OFR2 gives tetragonal Au₇Al (I4/mmm, No. 139) a D(E) averaged from about 0.2 eV below to about 0.2 eV above E_F of 0.283 states/eV per atom.

optB86b-vdW gives orthorhombic ZrNb₂Ti₃Ge₂Si (Amm2, No. 38) a D(E) averaged from about 0.2 eV below to about 0.2 eV above E_F of 0.370 states/eV per atom.

DFT-HSE06 predicts that Ti3ZrC4 (Cmmm) (on the lattice of Ti3VC4) has a D(E) averaged from about 0.2 eV below to about 0.2 eV above E_F of 0.089 states/eV per atom.

DFT-HSE06 gives hexagonal Y₃NiZn₂Al₃ (P-62m, No. 189) (under uniaxial strain of +2% in the [0001] direction, other dimensions fixed) a D(E) averaged from about 0.2 eV below to about 0.2 eV above E_F of 0.398 states/eV per atom.

mBEEF predicts that Pd6Cu2B (Fm-3m) (on the lattice of Pd6Ag2B) has a D(E) averaged from about 0.2 eV below to about 0.2 eV above E_F of 0.482 states/eV per atom.

DFT-PBEsol predicts that hexagonal NiCoPd₃Al (P-6m2, No. 187) has a D(E) averaged from about 0.2 eV below to about 0.2 eV above E_F of 1.096 states/eV per atom, a near-E_F spin polarization of -68.62 % and a highest spin moment of any atom of 1.944 μB.

r2SCAN+rVV10 predicts that monoclinic ordered FeCu₂Se₀.₅S₁.₅ (Cm, No. 8) (in the Fe₂Pd₄SeS₃ lattice) has a D(E) averaged from about 0.2 eV below to about 0.2 eV above E_F of 0.481 states/eV per atom.

r2SCAN+D3(BJ) gives trigonal HfTi₂Te₆ (P-31m, No. 162) (+2.4% biaxial (0001) strain at constant perpendicular cell length) (remark: doubtful: the average over energy may be far from the value at the Fermi level itself, and can even change the other way) a D(E) averaged from about 0.2 eV below to about 0.2 eV above E_F of 0.416 states/eV per atom.

SCAN gives orthorhombic Ti₂Mo₂CN (Imm2, No. 44) (-4.5% biaxial (100) strain at constant perpendicular cell length) a D(E) averaged from about 0.2 eV below to about 0.2 eV above E_F of 0.786 states/eV per atom.

DFT-PBEsol gives tetragonal Ag₆ZnGa (P4/mmm, No. 123) a D(E) averaged from about 0.2 eV below to about 0.2 eV above E_F of 0.314 states/eV per atom, a G_VRH of 26.48 GPa, a Young's modulus (Voigt–Reuss–Hill average) of 73.74 GPa, an elastic constant C11 of 131.4 GPa, an elastic constant C12 of 101.7 GPa and an elastic constant C13 of 109.1 GPa.

DFT-r2SCAN predicts that hexagonal LaAgPb (P6₃mc, No. 186) has a D(E) averaged from about 0.2 eV below to about 0.2 eV above E_F of 0.170 states/eV per atom, a G_VRH of 34.70 GPa, a Young's modulus (Voigt–Reuss–Hill average) of 87.86 GPa, an elastic constant C11 of 117.1 GPa, an elastic constant C12 of 55.15 GPa and an elastic constant C13 of 37.40 GPa.

DFT (LDA) gives HfRhNiZn (I-4m2) a D(E) averaged from about 0.2 eV below to about 0.2 eV above E_F of 0.362 states/eV per atom and an average Fermi velocity of 5.494 10⁵ m/s.

DFT-PBEsol gives L21 TiRu₂Si (under uniaxial strain of +1% in the [110] direction, other dimensions fixed) a D(E) averaged from about 0.2 eV below to about 0.2 eV above E_F of 0.034 states/eV per atom, an energy relative to the unstrained structure of 1.591 meV/atom and an applied uniaxial stress (σ > 0 for tension) of 4.366 GPa.

DFT (LDA) predicts that UFeAs2 (P4/nmm) (+1% uniaxial strain along [100]) has a D(E) averaged from about 0.2 eV below to about 0.2 eV above E_F of 1.571 states/eV per atom and a highest spin moment of any atom of 0.000 μB.

DFT-PBEsol gives hexagonal Mn₃Co (P6₃/mmc, No. 194) a D(E) averaged from about 0.2 eV below to about 0.2 eV above E_F of 1.125 states/eV per atom.

PBEsol+SOC predicts that hexagonal UFe₃B₂ (P6/mmm, No. 191) has a D(E) averaged from about 0.2 eV below to about 0.2 eV above E_F of 0.675 states/eV per atom.

DFT-PBEsol gives InB3NP3 (Pm) a D(E) averaged from about 0.2 eV below to about 0.2 eV above E_F of 0.190 states/eV per atom.

DFT-PBEsol gives monoclinic Sr₂MgNbO₆ (C2/m, No. 12) (-3% (001) biaxial strain) a D(E) averaged from about 0.2 eV below to about 0.2 eV above E_F of 0.796 states/eV per atom, an energy relative to the unstrained structure of 17.48 meV/atom and an average in-plane normal stress (+ tensile, − compressive) of -6.977 GPa.

DFT-r2SCAN gives orthorhombic Sr₂Fe₃O₅ (Cmmm, No. 65) (in the Sr₂Cu₃O₅ lattice) a D(E) averaged from about 0.2 eV below to about 0.2 eV above E_F of 0.244 states/eV per atom, a near-E_F spin polarization of -47.24 % and a highest spin moment of any atom of 3.481 μB.

PBEsol+SOC gives trigonal Fe₂In₃ (P-3m1, No. 164) (-1% (0001) biaxial strain) a D(E) averaged from about 0.2 eV below to about 0.2 eV above E_F of 0.595 states/eV per atom, a highest spin moment of any atom of 2.177 μB and a largest single-atom μ_orb (magnitude) of 0.095 μB.

vdW-DF-cx gives tetragonal Ir₄CuZnGa₂ (P4/mmm, No. 123) a D(E) averaged from about 0.2 eV below to about 0.2 eV above E_F of 0.615 states/eV per atom.

DFT-r2SCAN predicts that orthorhombic Ti₂VSi₃ (Amm2, No. 38) (-1% (010) biaxial strain) has a D(E) averaged from about 0.2 eV below to about 0.2 eV above E_F of 0.576 states/eV per atom, an energy relative to the unstrained structure of 2.242 meV/atom and an average in-plane normal stress (+ tensile, − compressive) of -2.343 GPa.

SCAN gives cubic ScNbZn₄ (F-43m, No. 216) a D(E) averaged from about 0.2 eV below to about 0.2 eV above E_F of 1.421 states/eV per atom.

DFT-HSE06 predicts that hexagonal close-packed Nb has a D(E) averaged from about 0.2 eV below to about 0.2 eV above E_F of 1.071 states/eV per atom, an average Fermi velocity of 5.641 10⁵ m/s and an energy relative to the body-centred cubic (bcc) structure of 316.6 meV/atom.

PBEsol+SOC gives NiCu5 (Cmmm) (at 5 GPa) a D(E) averaged from about 0.2 eV below to about 0.2 eV above E_F of 0.374 states/eV per atom.

DFT-r2SCAN gives La2RuAlO6 (R-3) a D(E) averaged from about 0.2 eV below to about 0.2 eV above E_F of 0.426 states/eV per atom, a near-E_F spin polarization of -99.83 % and a highest spin moment of any atom of 0.739 μB.

DFT-PBEsol predicts that Sr2CaGa2As4 (C2/m) (-2.4% biaxial strain in the (001) plane) has a D(E) averaged from about 0.2 eV below to about 0.2 eV above E_F of 0.082 states/eV per atom, an energy relative to the unstrained structure of 8.141 meV/atom and an average in-plane normal stress (+ tensile, − compressive) of -2.244 GPa.

N12 predicts that monoclinic Ru₄NiAl₅ (C2/m, No. 12) has a D(E) averaged from about 0.2 eV below to about 0.2 eV above E_F of 0.469 states/eV per atom.

DFT-r2SCAN gives IrRh2Fe3Pt2 (Fmmm) (on the lattice of IrRh2Fe3Co2) a D(E) averaged from about 0.2 eV below to about 0.2 eV above E_F of 0.489 states/eV per atom, a near-E_F spin polarization of 7.11 % and a highest spin moment of any atom of 3.093 μB.

DFT-PBEsol predicts that orthorhombic ordered Zr₁.₅Ti₁.₅TaN (Fmmm, No. 69) has a D(E) averaged from about 0.2 eV below to about 0.2 eV above E_F of 0.751 states/eV per atom.

TM gives tetragonal Zn₃FeS₄ (I-42m, No. 121) a D(E) averaged from about 0.2 eV below to about 0.2 eV above E_F of 0.535 states/eV per atom, a near-E_F spin polarization of -99.99 % and a highest spin moment of any atom of 3.261 μB.

DFT (LDA) gives Bi (Pnma) (at 6 GPa) (remark: doubtful) a D(E) averaged from about 0.2 eV below to about 0.2 eV above E_F of 0.492 states/eV per atom and an average Fermi velocity of 11.46 10⁵ m/s.